DFT results

Pd<sub>3</sub>RhTe<sub>8</sub> in C2/m, #12 | r2SCAN+rVV10 | DOS(E<sub>F</sub>): 0.33 per eV per atom
CaAu<sub>4</sub>Ga<sub>2</sub>Sn in R-3m, #166 | r²SCAN | DOS(E<sub>F</sub>): 0.28 per eV per atom